Task: estimate the r2SCAN+rVV10 result for Mg5SrSb4 (P-3m1, No. 164).
Answer: averaged Sr self-IFC 61 N/m, averaged Mg self-IFC 62 N/m and averaged Sb self-IFC 96 N/m